First-principles data

| formula | symmetry | theory | hydrogenic donor binding energy [meV] | a_B* of a hydrogen-like donor [Å] | static dielectric constant for point-charge screening |
|---|---|---|---|---|---|
| InS | P63/mmc | r2SCAN+rVV10 | 35.2 | 23.9 | 8.5 |